| Compound | Case | Functional | Remark | sum of the two in-plane components of the infrared intensity per cell [km/mol] |
|---|---|---|---|---|
| a-SiO2 with 4.1 surface OH sites per nm² | band of the O-H stretch of hydrogen-bonded OH bonded to Hf and Si (one mode per cell) at the reacting site after the step O-H* + (O)2Hf(NEtMe)2* → (O)3Hf(NEtMe)* + HNEtMe (earlier: Hf(NEtMe)4 binds at O-H and loses NEtMe as HNEtMe, then the grafted group loses NEtMe as HNEtMe to another O-H), 1.5 nm² cell | DFT (PBEsol) | not checked against measurements; one small patch, and a learned potential made the glass; the product may have lower forms; rough, from few k-points | 980 |